Calculated properties

rev-vdW-DF2//r2SCAN+rVV10 predicts that the etch step (*N)2(*NH)Si(NH2) + HF(g) → (*N)2(*NH)SiF + NH3(g) (HF replacing NH2) on amorphous Si3N4 with 4.3 NH2 and 4.3 NH per nm² (at the Si that starts bonded to N at 1.71, N at 1.71, N at 1.81 and N at 1.85 Å, whose 1.71 Å bond breaks, 1.16 nm² cell) (remark: not checked against measurements; a proton is already shared or passed in the adsorbed state; one patch of a glass that a learned potential made; one site of one small amorphous model; the surface is metastable, as it has a lower form) has an adsorption energy before reaction (negative if bound) of -0.92 eV. HSE06 predicts that an O vacancy with added NH near the interface of Al2O3 on Al0.25Ga0.75N(0001) (a-Al2O3/Al0.25Ga0.75N(0001) Ga-face, interface 1, 0.8 Å into the a-Al2O3) (remark: one site in one model; this method missed its lab check) has an isotropic N-14 hyperfine coupling of the atom with the most spin (charge state +1) of 22.7 MHz. r2SCAN predicts that an unsupported nanowire of diameter 0.56 nm with its axis along [110], made of Al3Zr (space group I4/mmm, no. 139) (D0₂₃ structure, 8 atoms per repeat unit, composition Al6Zr2) has a share of the bulk's bonds lost in the ideal cut (bonds of up to 3.4 Å) of 46 % and a share of undercoordinated atoms in the ideal cut of 100 %. G0W0@ωB97X-D3(BJ)//ωB97X-D3(BJ) gives gaseous SiH(NSi2H6) (name: (disilylamido)hydridosilicon) (remark: not checked against measurements) a binding energy of occupied level 12 (counted from the highest, with levels of like energy grouped) of 26.2 eV. RPBE on r2SCAN geometries predicts that Nb on Al's site in NiAl (space group Pm-3m) (remark: not checked against measurements) has a solution energy (against bulk Nb and bulk Al) of 1.39 eV. RPBE//rev-vdW-DF2 predicts that the splitting of surface-bound AlH(N(CH3)3) into surface-bound AlH and N(CH3)3 fragments on the Al-terminated (10-11) face of Ni2Al3 has an activation barrier from the adsorbed reactant of 0.60 eV. optB86b-vdW on r2SCAN geometries predicts that vacancy-mediated migration of calcium in MoSi2 (space group I4/mmm, no. 139) (substitutional on the Si site, paired with V_Si) (remark: not checked against measurements; activation energies built on it missed their lab check) has a migration barrier (within the (001) plane) of 1.20 eV, a upper bound on the migration barrier (in all three dimensions) of 1.98 eV and a top of the highest hop in which the guest moves (above the lowest guest-vacancy pair) of 0.33 eV. ωB97M-V/SMD//B3LYP-D4 gives the first intermediate in the cleavage of the V–O bond of the V2O5 cluster model VO(OH)2-OVO(OH)2 by HCl in aqueous solution (3 further explicit waters, etchant at 1 mol/L, its parts already together, a path on which the metal first binds the new group; at this point: with the bond whole and a new group other than water on the metal) a V-O Wiberg bond order (bond to the leaving group) of 0.78, an intrinsic atomic orbital charge on the central V of 1.34 e, an intrinsic atomic orbital charge on the leaving O of -0.77 e and a V-Cl Wiberg bond order (new bond) of 0.74. RPBE on r2SCAN geometries gives Rh dissolved in TaN (space group P-62m, no. 189) (Δμi ≤ 0 and vacancy E_f ≥ 0 as the only bounds on the rich limits, no limits from other compounds) (remark: the same calculation in r2SCAN missed its lab check; may not be converged with the cell's size; this route is in doubt) an equilibrium activation energy of diffusion by Ta vacancies, from its most stable site (Ta-rich) of 5.34 eV and an equilibrium activation energy of diffusion by Ta vacancies, from its most stable site (N-rich) of 3.38 eV. HISS predicts that the H-decorated V_O near the interface of Hf0.5Zr0.5O2/SiO2/Si(001) (0.1 Å into the amorphous SiO2 from interface 2, the first interface of SiO2 with Hf0.5Zr0.5O2) (remark: one site in one model; not checked against measurements) has a binding energy (positive if bound) relative to a free H atom (charge +1 before and after) of 3.69 eV, a binding energy (positive if bound) relative to a free H atom (Fermi level at the VBM of Si) of 2.63 eV, a binding energy (positive if bound) relative to a free H atom (Fermi level at mid-gap of Si) of 3.34 eV and a binding energy (positive if bound) relative to a free H atom (Fermi level at the CBM of Si) of 3.60 eV. r2SCAN molecular dynamics gives one impact of a neutral 50 eV Ar atom on hydroxylated m-HfO2(-111) slab, 2.3 OH nm⁻² terminal and 2.3 OH nm⁻² bridging, after exchanging 4.6 OH per nm² for F (normal incidence, aimed 0.1 Å from the highest Hf atom, on a line passing 1.88 Å from an F 0.6 Å above the top and 0.10 Å from an Hf 0.4 Å below the top, slab at 0 K, depths below the host's highest atom, negative above it) (remark: the pseudopotentials make the closest collision's repulsion too high; one trajectory, not a mean) a gain in potential energy (at 0.8 fs) of -0.02 eV, a gain in potential energy (at 5 fs) of -0.06 eV, a gain in potential energy (at 9.2 fs) of -0.06 eV, a gain in potential energy (at 13.4 fs) of 0.59 eV, a gain in potential energy (at 17.7 fs) of 8.37 eV and a gain in potential energy (at 22.7 fs) of 41.54 eV. rev-vdW-DF2 gives Al(CH3CH(CH2)CH3)3 adsorbed on Al/Ru-terminated RuAl(110) a zero-point energy change on adsorption of -0.11 eV, a net Bader charge on the adsorbate of 0.16 e, a work function change on adsorption (one adsorbate per 1.77 nm²) of -0.62 eV and a highest harmonic wavenumber of the adsorbate of 3004 cm-1. r2SCAN on PBEsol geometries gives interstitial O at the ⟨100⟩ edge dislocation in W (space group Im-3m) (Burgers vector ⟨100⟩, line along ⟨011⟩, glide plane (011), one defect per 8.9 Å of line) (remark: this method missed its lab check) a binding energy to the dislocation (positive if they attract) of 4.30 eV. PBE0-D3(BJ) on r2SCAN+rVV10 geometries predicts that one CO2 molecule in amorphous TiSi2O6 (at one cell's lowest site, centred 2.92 Å from the nearest atom of the undisturbed glass, closest contact O to O 2.80 Å) (remark: not checked against measurements; a learned potential made the glass; for the intact gas, which may also react with the glass) has a solution energy (from the free gas, negative if bound) of -0.39 eV. RPBE//r2SCAN+rVV10 predicts that the reaction H* + H* → H2(g) (recombinative desorption) at two neighbouring top atoms (In-H and In-H) on hydrogen-terminated InN(0001) surface (three-quarters of the surface atoms H-terminated, A = 1.30 nm² per cell) (remark: not checked against measurements; its electronic state is in doubt) has a reaction energy (to the adsorbed products, before desorption) of 0.47 eV and a desorption energy of the gaseous product of -0.08 eV. ωB97M-V//ωB97X-D3(BJ) gives the gas-phase protolysis Ti(NH2)2I2 + NH3 → Ti(NH2)3I + HI (remark: this method missed its lab check on activation energies; the saddle lies below the separated products) an activation enthalpy at 298 K (from separated reactants, singlet path) of 45.1 kJ/mol.